First-principles data

Crystal	Symmetry	System	Method	Remark	Result
pristine Mo(110) slab	-	band of the rock of CH2 bonded to two Mo and O (mixed with the twist of CH2 bonded to two Mo and O; one mode per cell) at the reacting site after the step OMe* → H2C=O* + H* (earlier: OMe is adsorbed alone), 1.1 nm² cell	rev-vdW-DF2	not checked against measurements; the product may have lower forms	IR intensity per cell from the dynamic dipole normal to the surface 0.0 km/mol
an O vacancy near the interface of amorphous Al2O3 on bixbyite In2O3(001)	-	4.1 Å into the amorphous Al2O3 from interface 2, at a site bonded to 3 Al	HISS	one site in one model; a nearby site is lower; a lower state of another sort isn't counted; not converged with the cell's size; a lower structure may be missing; the same calculation in HSE06 missed its lab check	disproportionation energy U_eff for 2 D^q → D^(q+1) + D^(q−1), q = +1 -0.85 eV
h-BN	P63/mmc	complex formed by a Si-for-B substitution and a Si-for-B substitution, at the measured lattice, charge +1, spin 1/2, about C1 symmetry	DD-PBE0 on HSE06 geometries	-	total spin-up minus spin-down population of the B atoms 0.09 electrons; total spin-up minus spin-down population of the N atoms 0.31 electrons; total spin-up minus spin-down population of the Si atoms 0.60 electrons
aqueous-phase ligand exchange [Zn(NO3)2(H2O)4] + NO3⁻ ⇌ [Zn(NO3)3(H2O)3]⁻ + H2O	-	ligand, in any protonation state: nitrate	ωB97M-V/SMD//B3LYP-D4 with no outer waters	this method missed its lab check; the method's mean absolute error on like measurements is 9.3 log units	log10 of the stability constant at 25 °C -0.3; standard Gibbs free energy of reaction at 25 °C 1.7 kJ/mol
LaCl3(10-10)	-	reaction La* + 3 Cl* + 2 C2H6(g) → La vacancy + LaCl(C2H5)2(g) + 2 HCl(g) at a top La atom (originally bonded to 8 Cl), 1.96 nm² cell	RPBE//r2SCAN+rVV10	r2SCAN+rVV10 missed its lab check on which materials etch	ΔE_overall per atom removed 7.51 eV
surface Al(C2H5)3 splitting into Al(C2H5)2 and C2H5, all adsorbed, on Al/Rh-terminated RhAl(110) precovered with 3.0 CH2CHCH2 per nm²	-	1.01 nm² cell	RPBE//rev-vdW-DF2	the barrier may be too high, as the path starts above the reactants' lowest state; no saddle was found on the path	Ea,app along the proposed path (gas-phase reactant as reference) 1.62 eV; gas-referenced peak energy of the proposed pathway relative to that on the bare surface 1.42 eV
gaseous HfCp2(OMe)2	-	name: bis(cyclopentadienyl)dimethoxohafnium	G0W0@ωB97X-D3(BJ)//ωB97X-D3(BJ)	not checked against measurements	ionisation energy of occupied level 19, counted from the highest, degenerate levels grouped 29.2 eV
O vacancy near the a-Al2O3/SnO(001) interface	-	1.5 Å into the amorphous Al2O3 from interface 2, at a site bonded to 3 Al	r2SCAN+rVV10	one site in one model; one charge is only metastable; the same calculation in HSE06 missed its lab check	defect transition level (+1/0) above EV of SnO -0.53 eV
HfN	Fm-3m	Fe in solid solution, rich limits set by the pure elements or spontaneous vacancies, ignoring other compounds	DFT-r2SCAN	not checked against measurements	Q_int (equilibrium, Hf-rich, from the most stable site) 5.31 eV; Q_int (equilibrium, N-rich, from the most stable site) 6.20 eV
substitutional P on the Al sublattice at the NiAl(110)/N-terminated wurtzite AlN(000-1) coincidence interface	-	most stable site, one solute atom per 0.93 nm², matched at 8:11 surface cells, rotated by 12.4°, AlN strained by 3.7% and -2.7%	DFT-r2SCAN	an idealized interface, with no sites tried inside the AlN	r_min(P–Ni) measured from the solute 2.10 Å; r_min(P–Al) measured from the solute 2.50 Å; Bader charge of the P solute -0.73 e; V_Vor(P solute) 10.5 Å^3
the aqueous cleavage of the Si-Ge bond of SiH2(GeH3)-GeH3 (a cluster model of SiGe) by F⁻	-	6 further explicit waters, etchant at 1 mol/L, associative path	LC-ωPBE-D3(BJ)/SMD//B3LYP-D4	this method missed its lab check	G(reactant complex) − G(separated reactants) at 25 °C 10.6 kJ/mol; relative Gibbs energy of TS1 (Si-F formation, 25 °C, separated reactants taken as zero) 52.3 kJ/mol; relative free energy ΔG of the adduct IM1 at 25 °C (separated reactants taken as zero) 49.0 kJ/mol; Gibbs free energy of the second intermediate (bond cleaved, new group on the central atom) relative to the separated reactants at 25 °C 89.9 kJ/mol; Gibbs free energy of intermediate 3 (bond cleaved, new group on the central atom) relative to the separated reactants at 25 °C 86.7 kJ/mol; ΔG_TS4 relative to the sum of the isolated reactants (H transfer, T = 25 °C) 87.6 kJ/mol
gas-phase dissociation NbCl5(PMe3)⁺ → NbCl4(PMe3) + Cl⁺	-	-	ωB97M-V//ωB97X-D3(BJ)	not checked against measurements	fragmentation energy at 0 K 7.04 eV
Cu	Fm-3m	random substitution of copper by antimony, 2.9 per 100 lattice sites	DFT-PBEsol	-	shortest Sb–Sb distance 2.97 Å; minimum interatomic distance r_min for Sb-Cu pairs 2.51 Å; shortest Cu–Cu distance 2.40 Å
aqueous [Sb(OH)6]⁻ + C2H2O4 ⇌ [Sb(C2O4)(OH)4]⁻ + 2 H2O	-	ligand, in any protonation state: oxalate	ωB97M-V/SMD//B3LYP-D4 with 12 explicit outer waters	not checked against measurements, and ωB97M-V/SMD's mean absolute error on binding constants is 2.5 log units	log K value for the reaction at 25 °C 7.5; standard Gibbs free energy of reaction at 25 °C -42.9 kJ/mol
hydroxylated (101) face of α-cristobalite SiO2 with 4.9 OH nm⁻² present as single silanols	-	band of the Si-O stretch of O bonded to In and Si (one mode per cell) at the reacting site before the step In-O-H* + HfCl4 → In-O-HfCl3* + HCl (earlier: InMe3 binds at O-H and loses Me as CH4, then H2O replaces the grafted group's Me with OH, releasing CH4 (twice)), 1.6 nm² cell	DFT-PBEsol	not checked against measurements	IR intensity per cell from the dynamic dipole normal to the surface 140 km/mol
Ru(10-10) slab, initially bare, with F surface coverage of 13.1 atoms per square nanometre	-	removal of one surface atom as RuF4(g), 0.92 nm² cell	rev-vdW-DF2//r2SCAN+rVV10	not checked against measurements; an upper bound; r2SCAN+rVV10's magnetism here may be an artefact	removal energy at the easiest site found, with any ligands taken from the surface 4.89 eV